InAs0.5P0.3125Sb0.1875/InAs on InAs(001) by HSE06 with spin–orbit coupling → conduction-band edge of InAs above that of InAs₀.₅P₀.₃₁₂₅Sb₀.₁₈₇₅ -0.166 eV, valence-band edge of InAs₀.₅P₀.₃₁₂₅Sb₀.₁₈₇₅ above that of InAs 0.114 eV, computed Eg(InAs₀.₅P₀.₃₁₂₅Sb₀.₁₈₇₅) 0.352 eV, computed Eg(InAs) 0.300 eV
Cu₂HgGeS₄ (001) (I4̄2m) contacted by PrCd (100) (Pm3̄m) by r2SCAN+rVV10 with HSE06 band edges (remark: this method failed a lab check: a barrier's change between two metals on one substrate; 4f levels left out) → n-type Schottky barrier 0.50 eV, p-type Schottky barrier 0.59 eV
TaSi₂(101̄0)/Si(001) interface with Ge substituted for Si, 1.12×10¹⁴ per cm² by HSE06 (remark: the contact is strongly strained; an idealized interface; the same calculation in r2SCAN failed its lab check) → segregation energy relative to bulk silicon -0.06 eV, bulk-to-interface segregation energy ΔE_seg (TaSi₂ bulk reference) -0.60 eV, partitioning energy (bulk TaSi₂ minus bulk Si) 0.54 eV
BN (100) (F4̄3m)/CsPbBr₃ (010) (Pnma) interface by r2SCAN+rVV10 → work of separation per unit area 0.55 J m-2, shortest nearest-neighbour distance across the interface 2.13 angstrom, interface dipole Δ -0.03 eV
I-4 ZnAl2Se4(001) on P21/m Bi2In4S9(100) by r2SCAN+rVV10 with HSE06 band edges → valence-band edge of ZnAl₂Se₄ above that of Bi₂In₄S₉ 0.97 eV, conduction-band edge of ZnAl₂Se₄ above that of Bi₂In₄S₉ 1.89 eV
GaN (110) (F4̄3m)/Ta₂O₅ (110) (C2/c) interface by r2SCAN+rVV10 with HSE06 band edges → valence-band edge of GaN above that of Ta₂O₅ 1.30 eV, conduction-band edge of GaN above that of Ta₂O₅ -0.39 eV
interface between largely disordered La and amorphous ZrO₂, with 4.5 interfacial O atoms per nm² by r²SCAN (remark: a learned potential made the glass; this method failed its lab check) → effective gate work function φm,eff 3.582 eV
interface between W and amorphous HfO₂ by r²SCAN (remark: a learned potential made the glass; this method failed a lab check: effective work function on HfO₂) → effective gate work function φm,eff 3.903 eV